Computed values

At the r²SCAN with HSE06 band edges level, an As atom occupying a B lattice site in zinc-blende BN (dopant-favourable growth limit, (Δμ_As, Δμ_B) = (0, -1.6) eV with respect to the elements) (remark: not checked against measurements) shows a formation energy (charge +1, Fermi level at VBM) of 6.44 eV and a formation energy (charge 0, Fermi level at VBM) of 10.87 eV.
According to DFT-r2SCAN, interstitial Mn in 4H-SiC [P63mc] (4H polytype, charge +1) has a radial distance R of the 3 nearest Si atoms from Mn of 2.10 angstrom, a Mn–Si stretching force constant for the 3 nearest Si neighbors of 13.9 eV/Å², a radial distance R of the 3 nearest C atoms from Mn of 2.15 angstrom, a Mn–C stretching force constant for the 3 nearest C neighbors of 7.6 eV/Å², a distance from Mn to each of its 4th through 6th closest C neighbors of 2.22 angstrom and a bond-stretching force constant k between Mn and its 4th through 6th closest C atoms of 4.7 eV/Å².
At the ωB97M-V/SMD//B3LYP-D4 level, the silicon nitride wet-etch step in which aqueous HF with acetic acid breaks the Si-N bond of the model cluster Si(OH)3-NH2 (explicit solvation by 3 extra waters, 1 molar etchant in preassociated form, associative channel) (remark: this method missed its lab check; ωB97M-V's Si-N barriers are far below those from measured etch rates) shows a ΔE‡_elec(gas) contribution to ΔG‡ (25 °C) of 61.1 kJ/mol, a contribution of implicit solvation to the free energy of activation at 25 °C of -33.2 kJ/mol, a zero-point correction to the Gibbs free energy barrier at 25 °C of -12.0 kJ/mol, a thermal contribution to the activation enthalpy (excluding zero-point energy) at 25 °C of 2.1 kJ/mol and an activation entropy term −TΔS‡ at 25 °C of -4.4 kJ/mol.
At the RPBE//r²SCAN+rVV10 level, the reaction EtI → C2H4* + I* + H* (in which further bonds part too; EtI = iodoethane) on bare ruthenium(0001) (simulation cell cross-section 1.01 nm²) (remark: r2SCAN+rVV10 missed its lab check on barriers; a lower path may exist; a structure isn't fully relaxed; its electronic state is in doubt) shows a reaction barrier from the adsorbed state of 0.18 eV and an ETS relative to the separated reactants of -0.23 eV.
At the LC-ωPBE-D3(BJ)/SMD//B3LYP-D4 with no outer waters level, the aqueous conversion of [Cu(P2O7)(H2O)4]²⁻ (octahedral, doublet, ligand bound by 2 phosphoryl O) to [Cu(P2O7)(H2O)3]²⁻ (square pyramidal, doublet, ligand bound by 2 phosphoryl O) (balanced by liquid water; ligand, in any protonation state: pyrophosphate) (remark: not checked against measurements) shows a ΔG°(25 °C) of 15.9 kJ/mol.
According to DFT-r2SCAN, a Zn atom (neighbours O at 1.94, 1.97, 2.15 and 2.43 Å; H at 1.66 Å; nearest metal Zn at 2.97 Å; 1.66 Å from the defect) at an O vacancy holding one H (charge -1; as H on metal; the missing O was bonded to 1 In, 1 Ga and 1 Zn; nearest metals In at 2.0 Å, Zn at 2.1 Å, Ga at 2.6 Å, Ga at 3.2 Å and Zn at 3.5 Å) in amorphous In-Ga-Zn oxide (In:Ga:Zn = 1:2:1) (remark: not checked against measurements; a learned potential made the glass; metals trap two of the electrons, and in HSE06 such forms are almost never as stable as charge +1; includes a lasting rearrangement of the glass; without the cell's charged background, about 0.2 eV higher per unit of positive charge; with the core hole its sign may differ) has a Zn 1s binding energy shift in the initial-state approximation, relative to the Zn mean in the pristine film of 0.43 eV and a defect-induced initial-state shift in the Zn 1s binding energy of the same atom of 0.65 eV.
According to r²SCAN+rVV10, the band of the twist of CH2 bonded to C and N (mixed with the rock of CH3 bonded to C; the lower in wavenumber of 2 such; 2 modes per cell) at the reacting site after the step O-H* + Hf(NEtMe)4 → O-Hf(NEtMe)3* + HNEtMe on Ge(100)-(2×1) surface made up of H–Ge–Ge–OH dimers with all OH groups on one side of the row (supercell cross-section 1.3 nm²) (remark: the product may have lower forms) has an intensity-weighted average harmonic wavenumber of 1289 cm^-1.
According to RPBE//r²SCAN+rVV10, the reaction SiH4(g) + Cl* → SiH3* + HCl(g) (exchange with a surface group; the two bonds swap partners) at a surface Si atom on chlorine-terminated Si(001)-2×1 surface (periodic surface cell, 2.36 nm²) (remark: not checked against measurements) has a precursor-state adsorption energy before reaction (negative = bound) of 0.12 eV.
At the LAK on r²SCAN geometries level, an O atom (bonded to 1 In, 1 Ga and 1 Zn at 1.88 to 2.13 Å) in a-In–Ga–Zn–O with cation ratio In:Ga:Zn = 1:4:1 (melt-quench model no. 2, without defects) (remark: such values missed their lab check; a learned potential made the glass) shows a nuclear quadrupole coupling constant C_Q of ¹⁷O of 2.34 MHz.
At the RPBE level, an adsorbed iridium cluster of 2 atoms on clean RuO2(110) (most stable cluster geometry obtained, surface reaction not included) (remark: the same calculation in r2SCAN+rVV10 missed its lab check; rests on an intact structure that is metastable against reacting with the surface; the slab's magnetism may be an artefact) shows an energy gain per atom on clustering of isolated adatoms (positive if clustering is favorable) of 0.48 eV, a dissociation energy for loss of one atom as an isolated adatom of 0.95 eV, a ΔE per atom relative to bulk metal of 2.43 eV and a cohesive energy per atom of the adsorbed cluster, including its bonding to the surface, vs. free atoms (positive = bound) of 4.10 eV.
According to PBE0-D3(BJ)//ωB97X-D3(BJ), the process e⁻ + AuCl(CO) → AuCl⁻ + CO (DEA, gas phase) (remark: not checked against measurements) has a thermodynamic energy threshold E_thr at 0 K of 0.35 eV.
At the HSE06 on r²SCAN geometries level, an O atom (bonded to 1 In, 1 Ga and 2 Zn; to 1 Ga and 2 Zn without the defect; 2.54 Å from the defect) at interstitial H (charge -1; as H on metal; nearest metals Zn at 1.6 Å, Zn at 1.7 Å, Ga at 2.8 Å, Zn at 3.3 Å and Ga at 3.3 Å) in a-In–Ga–Zn–O with cation ratio In:Ga:Zn = 2:1:2 (remark: such values missed their lab check; a learned potential made the glass; usually not the lowest form at this charge) shows a nuclear quadrupole coupling constant C_Q of ¹⁷O of -3.26 MHz.
According to r²SCAN+rVV10, benzene adsorbed on amorphous SiO2 with 4.1 Si-CH3 per nm² (coverage 0.69 per nm², intact) (remark: not checked against measurements; one small patch, and a learned potential made the glass) has an adsorption energy (negative if bound) of -0.59 eV.
According to transition-state theory on optB88-vdW//r²SCAN+rVV10 (no better than guessing on published processes), the initial uptake of bis(cyclopentadienyl)dihydridomolybdenum with no inhibitor on bare C54-TiSi2(001) versus amorphous SiO2 with 4.1 OH per nm² (precursor at 10 Pa) (remark: r2SCAN+rVV10 missed its lab check on sticking probabilities; first steps on ideal surfaces, not a film's selectivity; one patch of a glass that a learned potential made; the limits are for a further step that takes 1 s or no time; the slab has a lower form; this approach missed its lab check on selectivity; uptake on SiO2 may be too high; uptake on TiSi2(001) may be too high) has a lower bound of log10 of the TiSi2(001)-to-SiO2 uptake-rate ratio at 150 °C of 0.0, a lower bound of log10 of the TiSi2(001)-to-SiO2 uptake-rate ratio at 250 °C of 1.1, an upper bound of the log10 uptake-rate ratio of TiSi2(001) to SiO2 at 150 °C of 2.9 and an upper bound of the log10 uptake-rate ratio of TiSi2(001) to SiO2 at 250 °C of 3.2.
According to r²SCAN+rVV10, antipolar orthorhombic (Pbca) ZrO2 with Y on 6.25% of the cation sites and compensating vacancies on 1.56% of the O sites (clamped to the polar phase's (001) plane at -1% biaxial strain, in its own lowest orientation, one quasi-random Zr30Y2O63 cell) has a mean qB(Y) of 2.23 e, a mean qB(Zr) of 2.69 e and a mean qB(O) of -1.35 e.
According to CCSD(T)//ωB97X-D3(BJ), the gas-phase DEA reaction VOBr2 + e⁻ → VOBr⁻ + Br (remark: not checked against measurements; some of this molecule's thresholds have a large triples correction) has a thermodynamic energy threshold E_thr at 0 K of 1.77 eV.
At the DFT-r2SCAN level, the fluorine-on-oxygen substitutional defect in amorphous indium-gallium-zinc oxide (In:Ga:Zn molar ratio of 3:1:1) (O site, d(O–Zn) = 1.91, 1.94 Å and d(O–In) = 2.10 Å in the pristine structure, EF = E_CBM, chemical potentials from ½F2 and ½O2) (remark: a learned potential made the glass; not checked against measurements; one site in one model; may include the glass's own relaxation) shows a formation energy at charge +1 of -1.55 eV.
According to rev-vdW-DF2, the reaction NH3* + Br* → NH2* + HBr* on Si-terminated TaSi2(10-12) has a N-H bond length in the transition state (breaking bond) of 1.74 angstrom, a H-Br separation at the saddle point for the nascent bond of 1.51 angstrom, a magnitude of the imaginary frequency at the transition state in the rigid-slab approximation of 208 cm^-1, a transition-state net Bader charge of the adsorbate of -0.73 e and a ZPE correction to the forward barrier of -0.18 eV.
According to DFT-r2SCAN, an O atom (bonded to 3 In; 2.58 Å from the defect) at interstitial H (charge -1; as H on metal; nearest metals In at 1.8 Å, In at 2.0 Å, In at 2.4 Å, In at 3.2 Å and In at 3.6 Å) in a-In–Ga–Zn–O with cation ratio In:Ga:Zn = 4:1:1 (remark: such values missed their lab check; a learned potential made the glass; the structure isn't a minimum in HSE06; usually not the lowest form at this charge; includes a lasting rearrangement of the glass; the sign means little, as η is near 1) has a nuclear quadrupole coupling constant C_Q of ¹⁷O of 4.63 MHz and an EFG asymmetry parameter η of 0.98.
According to rev-vdW-DF2//r²SCAN+rVV10, the reaction O-H* + InMe3 → O-InMe2* + CH4 (first ligand exchange) on OH-terminated anatase TiO2(001) with 4.7 terminal OH groups per nm² (periodic surface cell, 1.28 nm²) (remark: r2SCAN+rVV10 missed its lab check on barriers; other bonds change too) has an Ea,rev (from adsorbed products) of 1.46 eV.
According to HSE06 ΔSCF on r²SCAN+rVV10 geometries, a surface Hf atom (bonded to 6 O, and to N of the adsorbate; 0.9 Å below the adsorbate-free surface's top heavy atom) beside the adsorbed product of the step O-H* + Hf(NMe2)4 → O-Hf(NMe2)3* + HNMe2 on OH-terminated m-HfO2(001) (7.6 bridging OH nm⁻²) (0.95 nm⁻² coverage) (remark: its lab check passed, but had no case like this; its calibration, in a metal, may not carry over; the product may have lower forms; less sure for a transition metal in a compound) has a Hf 4f7/2 binding energy (referenced to the vacuum level of the adsorbate-free surface, calibrated to one measured line) of 21.36 eV.
According to r²SCAN on r²SCAN+rVV10 geometries, a freestanding (112)-oriented tetragonal Hf0.5Zr0.5O2 (P42/nmc) thin film with a thickness of 8 cation layers (indices based on a 3.6 × 3.6 × 5.2 Å unit cell, layered Hf/Zr ordering, 1 adsorbed HF per face, 37 Å² surface cell) (remark: not checked against measurements; it may have no barrier to the lower form; sensitive to the arrangement of H; only metastable) has a size of the vacuum-level shift from one face to the other of 0.10 eV.
According to TASK, a Si vacancy with added 2 H near the interface of Si3N4 on Si(001) (3.8 Å on the silicon side of interface no. 1) (remark: one site in one model; the same calculation in HSE06 missed its lab check) has a trap energy ET − EV for the +1/0 transition, referenced to the Si valence band of 0.05 eV and a trap energy ET − EV for the 0/-1 transition, referenced to the Si valence band of 0.73 eV.
At the DFT-r2SCAN level, tetragonal (P42/nmc) Hf0.5Zr0.5O2:Ba with Ba at a cation-site fraction of 3.12% and compensating V_O at an O-site fraction of 1.56% (zero external stress, random alloy modelled by one Zr16Hf15BaO63 SQS) (remark: not checked against measurements; the tetragonal cell is distorted, and is tetragonal only on average) shows a smallest pseudocubic lattice constant of 5.121 angstrom, an intermediate pseudocubic lattice constant of 5.124 angstrom and a longest cell edge in the pseudocubic setting of 5.176 angstrom.